hydroxylated α-quartz SiO<sub>2</sub>(10-10) with 7.6 vicinal silanols nm⁻², etch step (*O)Si(OH)3 + H2O(g) + H2O(g) → *OH + H2O(g) + Si(OH)4(g) (H2O breaking the last Si-O back bond, with a second H2O as the proton's relay; once the site has reacted with 2 H2O), 1.31 nm² surface cell / HSE06-D3(BJ)//r2SCAN+rVV10 with a CCSD(T) cluster correction (remark: r2SCAN+rVV10 missed its lab check on barriers; a better way to the gas may need less; a higher saddle may lie on the way; other bonds change too) / overall barrier (largest rise from any state to a later one, desorption included) 2.25 eV